Simulation summary

rhombohedral Nb₂V₃Al in R-3m, #166, +2.4% (11-20) biaxial strain, out-of-plane dimension fixed / DFT-LDA / density of states within about 0.2 eV of the Fermi level 1.121 states/eV per atom
Hg4S3Se in Pmn21 / SOGGA / formation energy -0.17 eV per atom
monoclinic RbK₂NaBr₄ in P2/m, #10 / TM / formation energy -1.86 eV per atom
monoclinic In₄SnO₈ in C2/m, #12, -2.4% uniaxial strain parallel to [001] / MACE-MPA-0 (machine-learned potential) / energy relative to the unstrained cell 3.153 meV/atom / uniaxial stress, positive in tension -2.758 GPa
Ti2Cu2Si2AsP in P4mm / DFT (PBEsol) (remark: without LO-TO splitting) / highest zone-center phonon 382 cm⁻¹
cubic RuGaGe in F-43m, #216 / SevenNet-l3i5 (machine-learned potential) (remark: without LO-TO splitting) / highest zone-center phonon 207 cm⁻¹
tetragonal BSi₂P in I-42d, #122 / r2SCAN meta-GGA / bulk modulus 126 GPa
monoclinic CaH₄Se₂Br₂ in C2/m, #12 / TASK / electron effective mass 0.97 electron masses
GaAl3PAs3 in Cm / HSE06 hybrid DFT / lattice constant a 13.20 Å / lattice constant b 3.982 Å / lattice constant c 6.894 Å / density 3.783 g/cm³ / mean distance to the nearest neighbour 2.416 Å / β of the conventional cell 100.1 °
AlVO4 in F-43m, at 3 GPa / HSE06 hybrid DFT / volume 20.2 Å³ per atom
InGeCrF6 in P3, +0.75% uniaxial strain along [11-20] / HSE06 hybrid DFT / magnetic moment 0.33 μB per atom
TaZr2Mo5 in I4/mmm / HSE06 hybrid DFT / formation energy 0.02 eV per atom
Cd3ZnSTe3 in R3m, -1.5% biaxial strain in the (11-20) plane / DFT (PBEsol) / calculated band gap 0.25 eV
Mg3SSeTe in Imm2 / WC / calculated band gap 1.93 eV
Rb3K3OSe2 in Fmm2 / SevenNet-0 (machine-learned potential) / lowest optical phonon at the zone centre (negative if imaginary) -36.82 cm⁻¹
orthorhombic Ta₃WSi₂ in Fmm2, #42 / r2SCAN meta-GGA / volume 15.6 Å³ per atom